compound; space group; system; method; remark; result
monoclinic zirconia; -; iridium dopant on a zirconium site, charge +2, spin 3/2, about C1 symmetry, nucleus: O with 1 Ir at 1.87 Å and 2 Zr at 2.18 to 2.25 Å, 1.87 Å from the atom with the most spin; r²SCAN on HSE06 geometries; -; "¹⁷O quadrupole coupling constant -5.01 MHz; net unpaired spin inside the atomic Voronoi polyhedron 0.278 electrons"
ordered Hf0.5Zr0.5O2; Pc; yttrium–nitrogen complex (Y_Zr–N_O), polar orthorhombic phase, Hf and Zr in alternate (001) planes, charge +3, spin 1/2, on the O site with 1 Hf and 2 Zr at a mean 2.11 Å, about C1 symmetry, nucleus: O with 2 Hf at 2.06 to 2.36 Å and 2 Zr at 2.16 to 2.22 Å, 3.5 Å from the atom with the most spin; r²SCAN on HSE06 geometries; the sign means little, as η is near 1; ¹⁷O quadrupole coupling constant 1.01 MHz